First-principles data

Calculations on Sr2PtZn in R3m with r2SCAN+rVV10 yield a ρ_calc of 5.57 g/cm3, an energy relative to competing phases of -18 meV/atom, a cohesive energy of 3.53 eV/atom and a DOS at the Fermi level of 0.52 per eV per atom.

Calculations on Bi2AsSe2 in C2/m with r2SCAN+rVV10 yield a ρ_calc of 7.78 g/cm3, an energy relative to competing phases of 17 meV/atom and a cohesive energy of 3.00 eV/atom.

Calculations on the (112) surface of SrPtIn4 in Cmcm with r2SCAN yield a work function of 3.77 eV.

Calculations on the neutral O vacancy in perovskite praseodymium gallate (O-rich chemical potentials) with HSE06 yield a formation energy of 5.49 eV.

With r2SCAN, against HSE06's band edges, we obtain for In at the Ca position in calcium ferrite-type CaAl2O4 a donor transition level below the conduction band minimum of 2.13 eV, an acceptor ionisation energy (EA − EV) of 4.70 eV and a depth ΔE of the deepest defect level from the closer of Ec and Ev of 2.13 eV.

With r2SCAN+rVV10, we obtain for HoAgS2 in P3m1 (remark: 4f moments left out) a net magnetization of 0.00 μ_B/atom.

With r2SCAN, we obtain for LuSc15In32O72 in P3 a ρ_calc of 6.31 g/cm3, an energy relative to competing phases of 42 meV/atom and a cohesive energy of 5.36 eV/atom.

With r2SCAN, we obtain for Ta3AlC2 MAX phase(0001) surface a specific surface energy of 2.63 J/m^2.

Calculations on Sc16Mo7SeO48 in Fmmm with r2SCANh yield a calculated Eg^SOC of 2.92 eV, a ρ_calc of 4.49 g/cm3 and an energy relative to competing phases of 64 meV/atom.

With r2SCAN, we obtain for Rh2Sn in Pnma a calculated band gap of 0.00 eV.

With r2SCAN, we obtain for Hf3SiN2 in P63/mmc an E_f of -1.42 eV/atom.

With r2SCAN+U, we obtain for CsFe(SO4)2 in P-3 a ρ_calc of 3.43 g/cm3 and an energy relative to competing phases of -42 meV/atom.

With r2SCAN, we obtain for CsSm2CuSe4 in Cmcm (remark: 4f moments left out) a net magnetization of 0.00 μ_B/atom.

Calculations on Tl2PbSiTe4 in I-42m with r2SCAN+rVV10 yield a ρ_calc of 7.24 g/cm3, an energy relative to competing phases of 23 meV/atom and a cohesive energy of 3.13 eV/atom.

With the study of a defect (r2SCAN, against HSE06's band edges), we obtain for Co at the Te position in V2Te2O9 in Fdd2 a defect formation enthalpy at mid-gap EF under the growth conditions most favourable to the defect of 2.85 eV.

When Si2ON2 (Cmc21) is measured, the density is 2.81 g/cm³ (orthorhombic, theoretical density). With r2SCAN+rVV10, we obtain for sinoite (disilicon dinitride oxide) a ρ_calc of 2.83 g/cm3, an energy relative to competing phases of -17 meV/atom and a cohesive energy of 6.29 eV/atom.

With r2SCAN, we obtain for Sc5TiN6 in C2/m (remark: 100% if the elements aren't told apart) a relative area of the most exposed facet family in the Wulff construction of 67 %.

Calculations on Ni in an interstitial position in ZnSe (zinc selenide) with r2SCAN, against HSE06's band edges yield a donor transition level below the conduction band minimum of 1.07 eV and a depth ΔE of the deepest defect level from the closer of Ec and Ev of 1.07 eV.

Calculations on Hg8Cd7MoTe8S8 in P1 with r2SCAN+rVV10 yield a net magnetization of 0.09 μ_B/atom.

With r2SCAN, we obtain for Ti8ON7 in Fm-3m a bulk elastic modulus of 284 GPa.

With LDA, we obtain for hexagonal perovskite Ba5Ta4O15 a net magnetization of 0.00 μ_B/atom.

Calculations on the (110) surface of SnGeO4 in P-421m with r2SCAN+rVV10 yield a specific surface energy of 1.40 J/m^2.

Calculations on the (211) surface of ullmannite-type IrSbSe in P213 with r2SCAN (remark: may be polar) yield a specific surface energy of 1.46 J/m^2.

With r2SCAN, we obtain for MoRu6Ga5 in Cmmm a ρ_calc of 10.63 g/cm3, an energy relative to competing phases of -9 meV/atom, a cohesive energy of 5.14 eV/atom and a DOS at the Fermi level of 0.49 per eV per atom.

Calculations on 1T-titanium disulfide in P-3m1 with r2SCAN+rVV10 yield a sliding energy barrier of 3.26 meV/Å^2 and an interlayer slip barrier (harder-to-shear interface if there are two) of 3.26 meV/Å^2.

Calculations on DyRu2B in Pnma with r2SCAN yield an elastic shear modulus of 88 GPa and a Young's modulus E of 226 GPa.

With r2SCAN+rVV10, we obtain for PbTb2Se4 in P2/m an E_f of -1.72 eV/atom.

With r2SCAN, we obtain for Nb2Ga5 in P4/mbm a calculated band gap of 0.00 eV.

Calculations on H in an interstitial position in Ba3Al2N4 in Pnna with the study of a defect (r2SCAN+rVV10, against HSE06's band edges) yield a defect formation enthalpy at mid-gap EF under the growth conditions most favourable to the defect of 0.53 eV.

With r2SCAN, we obtain for the (011) surface of Zn5Al7 in Pmm2 a specific surface energy of 0.81 J/m^2.

Calculations on the neutral S vacancy in Ga2TeS2 in I41md with r2SCAN+rVV10 yield a net magnetic moment of the vacancy supercell relative to the pristine supercell of 0.00 Bohr magnetons.

With r2SCAN, we obtain for CeMg2Rh(010) surface in Cmcm a specific surface energy of 0.90 J/m^2.